Within r2SCAN+rVV10, GaGe2Sb [I-42d] is found to have a phonon mean free path at 50% cumulative lattice thermal conductivity at 300 K (BTE, r2SCAN) of 230.8 nm, a r2SCAN BTE 4ph share of heat-carrying phonon scattering at T = 300 K of 9.4 % and a κL enhancement of the isotopically pure crystal over natural abundance at 300 K in r2SCAN with van der Waals interactions of 3.84 %.
SrCoF5 (strontium cobalt fluoride) [P21/c] was studied in r2SCAN, where its phonon mean free path at 50% cumulative lattice thermal conductivity at 300 K (BTE, r2SCAN) equals 5.5 nm and its r2SCAN BTE 4ph share of heat-carrying phonon scattering at T = 300 K equals 17.0 %.